DFT results

tetragonal ordered Hf0.25Ti0.25Zr0.5O2 in I-42m, biaxial ε_∥ = +0.75%, (110) plane by GGA-PBE → volume 11 Å³/atom